Simulation summary

When a Ga atom (bonded to 4 O; 3.37 Å from the defect) at interstitial H (charge -1; as a hydroxyl; nearest metals Zn at 2.4 Å, In at 2.7 Å, Ga at 2.7 Å, Zn at 2.7 Å and In at 2.8 Å) in a-InGaZnO (In:Ga:Zn = 1:3:2) is calculated with HSE06 on r2SCAN geometries (remark: such values missed their lab check; a learned potential made the glass; metals trap two of the electrons, and in HSE06 such forms are almost never as stable as charge +1; includes a lasting rearrangement of the glass), the NQCC C_Q for Ga-71 is 20.9 MHz.
We ran HSE06 on r2SCAN geometries on a Ga atom (bonded to 4 O; 3.67 Å from the defect) (the lower in coupling of 2 such) at an O vacancy holding one H (charge -1; as H on metal; the missing O was bonded to 2 Ga and 2 Zn; nearest metals Ga at 1.8 Å, Zn at 2.6 Å, Zn at 2.8 Å, Zn at 3.3 Å and Zn at 3.4 Å) in amorphous Ga-Zn mixed oxide with a molar Ga-to-Zn ratio of 1:2 (remark: such values missed their lab check; a learned potential made the glass; metals trap two of the electrons, and in HSE06 such forms are almost never as stable as charge +1; includes a lasting rearrangement of the glass) and found that its NQCC C_Q for Ga-71 is -11.8 MHz.
We ran LAK on r2SCAN geometries on a Ga atom (neighbours O at 1.84, 1.87, 1.92, 2.07 and 2.09 Å; nearest metal Ga at 3.08 Å; 2.52 Å from the defect) at interstitial H (charge +1; as a hydroxyl; nearest metals Ga at 2.4 Å, Ga at 2.5 Å, Ga at 2.5 Å, Ga at 2.6 Å and Zn at 2.8 Å) in InGaZnO4 (amorphous, low density, 5.24 g/cm³) (remark: such values missed their lab check; a learned potential made the glass) and found that its NQCC C_Q for Ga-71 is -19.4 MHz and its electric-field-gradient (EFG) asymmetry η is 0.86.
We ran LAK on r2SCAN geometries on a Ga atom (neighbours O at 1.87, 1.91, 1.91 and 2.00 Å; H at 1.74 Å; nearest metal Ga at 2.86 Å; 1.74 Å from the defect) at an O vacancy holding one H (charge +1; as H on metal; the missing O was bonded to 3 Ga; nearest metals Ga at 1.8 Å, Ga at 1.9 Å, Ga at 2.4 Å, Ga at 3.3 Å and Ga at 3.6 Å) in glassy Ga2O3 (remark: such values missed their lab check; a learned potential made the glass; the sign means little, as η is near 1) and found that its NQCC C_Q for Ga-71 is 16.6 MHz and its electric-field-gradient (EFG) asymmetry η is 0.91.
We ran r²SCAN on a Ga atom (bonded to 5 O at 1.87 to 2.01 Å) in amorphous In-Ga mixed oxide with a molar In-to-Ga ratio of 1:1 (sample 1, generated by quenching, no defect introduced) (remark: such values missed their lab check; a learned potential made the glass) and found that its NQCC C_Q for Ga-71 is 15.6 MHz and its electric-field-gradient (EFG) asymmetry η is 0.38.
When a Ga atom (bonded to 4 O; 2.61 Å from the defect) at interstitial H (charge +1; as a hydroxyl; nearest metals In at 2.6 Å, Ga at 2.6 Å, In at 2.7 Å, Ga at 2.8 Å and In at 2.8 Å) in a-InGaZnO (In:Ga:Zn = 2:1:1) is calculated with r²SCAN (remark: such values missed their lab check; a learned potential made the glass; the sign means little, as η is near 1), the NQCC C_Q for Ga-71 is -19.3 MHz and the electric-field-gradient (EFG) asymmetry η is 0.93.
We ran r²SCAN on a Ga atom (bonded to 5 O at 1.82 to 2.18 Å) in amorphous In-Ga mixed oxide with a molar In-to-Ga ratio of 1:5 (sample 2, generated by quenching, no defect introduced) (remark: such values missed their lab check; a learned potential made the glass; the sign means little, as η is near 1) and found that its NQCC C_Q for Ga-71 is 21.0 MHz and its electric-field-gradient (EFG) asymmetry η is 0.99.
When a Ga atom (bonded to 4 O at 1.83 to 1.87 Å) (the highest in coupling of 4 such) in a-InGaZnO (In:Ga:Zn = 1:4:1) (sample 1, generated by quenching, no defect introduced) is calculated with HSE06 on r2SCAN geometries (remark: such values missed their lab check; a learned potential made the glass), the NQCC C_Q for Ga-71 is 20.2 MHz.